| Compound | System | Method | Remark | Result |
|---|---|---|---|---|
| melt-quenched amorphous InGaZnO<sub>4</sub> (quench rate 270 K/ps) | O atom (bonded to 1 In, 1 Ga and 1 Zn at 1.80 to 2.10 Å), quenched, defect-free, sample ID 8 | r2SCAN with semicore states | such values missed their lab check; a learned potential made the glass | oxygen-17 quadrupolar coupling C_Q 6.07 MHz |
| amorphous phase of In-Ga-Zn-O with 1:2:1 cation stoichiometry | O atom (bonded to 3 Ga; 2.73 Å from the defect) at interstitial H (charge -1; as a hydroxyl; nearest metals In at 2.6 Å, Ga at 2.6 Å, In at 2.6 Å, Ga at 2.9 Å and Ga at 3.3 Å) | HSE06 on r2SCAN geometries | such values missed their lab check; a learned potential made the glass; metals trap two of the electrons, and in HSE06 such forms are almost never as stable as charge +1; includes a lasting rearrangement of the glass | oxygen-17 quadrupolar coupling C_Q 6.08 MHz |
| amorphous phase of In-Ga-Zn-O with 3:1:2 cation stoichiometry | O atom (bonded to 1 Ga and 2 Zn; to 2 Ga and 1 Zn without the defect; 2.90 Å from the defect) at an O vacancy holding one H (charge +1; as H on metal; the missing O was bonded to 1 In, 1 Ga and 2 Zn; nearest metals Ga at 1.7 Å, In at 2.2 Å, Zn at 2.9 Å, Zn at 3.0 Å and Zn at 3.0 Å) | LAK on r2SCAN geometries | such values missed their lab check; a learned potential made the glass; includes a lasting rearrangement of the glass | oxygen-17 quadrupolar coupling C_Q 4.59 MHz |
| am-In<sub>2</sub>O<sub>3</sub> | O atom (bonded to 3 In; 3.13 Å from the defect) at interstitial H (charge -1; as a hydroxyl; nearest metals In at 2.3 Å, In at 2.6 Å, In at 2.7 Å, In at 2.8 Å and In at 3.0 Å) | LAK on r2SCAN geometries | such values missed their lab check; a learned potential made the glass; it may ionize in a larger cell; metals trap two of the electrons, and in HSE06 such forms are almost never as stable as charge +1; includes a lasting rearrangement of the glass | oxygen-17 quadrupolar coupling C_Q 4.35 MHz |
| amorphous phase of In-Ga-Zn-O with 10:1:1 cation stoichiometry | O atom (of a hydroxyl; neighbours In at 2.15 Å (which has 5 O), In at 2.17 Å (6 O), In at 2.35 Å (5 O); H at 0.986 Å; 0.99 Å from the defect) at interstitial H (charge -1; as a hydroxyl; nearest metals In at 2.4 Å, In at 2.5 Å, In at 2.6 Å, In at 2.7 Å and In at 2.9 Å) | r²SCAN | such values missed their lab check; a learned potential made the glass; the structure isn't a minimum in HSE06; it may ionize in a larger cell; metals trap two of the electrons, and in HSE06 such forms are almost never as stable as charge +1; includes a lasting rearrangement of the glass | oxygen-17 quadrupolar coupling C_Q -5.37 MHz; η (EFG) 0.30 |
| amorphous In-Ga-Zn oxide (In:Ga:Zn = 2:1:1) | O atom (bonded to 3 In and 1 Ga; 2.92 Å from the defect) at interstitial H (charge -1; as a hydroxyl; nearest metals Zn at 2.3 Å, In at 2.6 Å, In at 2.7 Å, In at 3.0 Å and In at 3.0 Å) | LAK on r2SCAN geometries | such values missed their lab check; a learned potential made the glass; it may ionize in a larger cell; metals trap two of the electrons, and in HSE06 such forms are almost never as stable as charge +1 | oxygen-17 quadrupolar coupling C_Q -2.07 MHz |
| amorphous phase of In-Ga-Zn-O with 2:1:3 cation stoichiometry | O atom (bonded to 1 In and 2 Zn; to 2 In and 2 Zn without the defect; 2.00 Å from the defect) at interstitial H (charge -1; as a hydroxyl; nearest metals In at 2.5 Å, Zn at 2.7 Å, In at 2.8 Å, In at 2.8 Å and In at 3.1 Å) | LAK on r2SCAN geometries | such values missed their lab check; a learned potential made the glass; it may ionize in a larger cell; metals trap two of the electrons, and in HSE06 such forms are almost never as stable as charge +1; includes a lasting rearrangement of the glass | oxygen-17 quadrupolar coupling C_Q 4.10 MHz |
| amorphous Ga-Zn oxide (Ga:Zn = 1:1) | O atom (bonded to 2 Ga and 2 Zn; 3.28 Å from the defect) at interstitial H (charge -1; as a hydroxyl; nearest metals Ga at 2.4 Å, Ga at 2.5 Å, Zn at 2.5 Å, Ga at 2.7 Å and Ga at 2.9 Å) | LAK on r2SCAN geometries | such values missed their lab check; a learned potential made the glass; metals trap two of the electrons, and in HSE06 such forms are almost never as stable as charge +1; includes a lasting rearrangement of the glass | oxygen-17 quadrupolar coupling C_Q 4.48 MHz |